Q: What does GW (G0W0@PBE) give for AlN?
A: The computed band gap is 5.50 eV.
Measurements on AlN (P63mc) find a band gap of 6.28 eV (hexagonal, 0 K).

Q: What does PBE0 give for MgZnO2 in R3m (+1.2% biaxial strain in the (0001) plane)?
A: The computed band gap is 4.04 eV.
As measured, Mg0.5Zn0.5O (alloy) has a band gap of 4.5 eV (film).

Q: What does HSEsol give for PdSeS in Pca2_1 (ε_biax = +1.6% in the (001) plane)?
A: The computed band gap is 0.00 eV.
In the lab, unstrained PdSeS (PdS2 type) shows a band gap of 0.65 eV.

Q: What does WC give for PtNi5 in P2/m?
A: The computed band gap is 0.00 eV.